Computed values

Calculations on tantalum substituting for gallium in monoclinic gallium oxide (charge +1, spin 1/2, on the Ga site with 6 O at a mean 2.00 Å, about Cs symmetry, nucleus: O with 2 Ga at 1.85 to 1.97 Å and 1 Ta at 2.01 Å, 2.01 Å from the atom with the most spin, mean of 2 alike) with PBEsol on HSE06 geometries (remark: sensitive to the k-mesh) yield an isotropic hyperfine interaction with the oxygen-17 nucleus of -6.70 MHz, an anisotropic ¹⁷O hyperfine coupling constant b (A∥ = a + 2b) of -2.87 MHz and a local spin population from Voronoi analysis of 0.036 electrons. With HSE06, we obtain for carbon substituting for oxygen next to tungsten substituting for hafnium in monoclinic hafnium oxide (charge -2, spin 1, on the O site with 4 Hf at a mean 2.20 Å, about C1 symmetry, nucleus: O with 3 Hf at 2.10 to 2.23 Å and 1 W at 2.17 Å, 2.17 Å from the atom with the most spin) an isotropic hyperfine interaction with the oxygen-17 nucleus of -1.43 MHz, an anisotropic ¹⁷O hyperfine coupling constant b (A∥ = a + 2b) of -2.31 MHz, a ¹⁷O quadrupolar coupling constant C_Q of -1.70 MHz, an EFG asymmetry (V_xx − V_yy)/V_zz of 0.25, a local spin population from Voronoi analysis of 0.053 electrons and a p-projected spin magnetization within the atom's PAW sphere of 0.012 electrons.